Computed values

Task: estimate the PET-OMAD-S (machine-learned potential) result for tetragonal ZnBAlS4 (I-4).
Answer: shear modulus (Hill average) 31.16 GPa, Young's modulus (Hill average) 80.37 GPa, elastic constant C11 94.50 GPa, elastic constant C12 34.69 GPa, elastic constant C13 57.42 GPa and elastic constant C33 89.02 GPa

Q: What does DFT-PBEsol give for tetragonal ordered Rb0.25K0.75NaS (I4mm) (shear strain of +1.8% between the [100] and [001] directions)?
A: The static dielectric constant is 9.1.